crystal & space group & system & theory & remark & mean density of states in a window of roughly ±0.2 eV centred on E$_F$ [states/eV per atom] \\
\hline
alpha-TiO & No. 12 & -1% (001) biaxial strain & r2SCAN & doubtful & 0.240 \\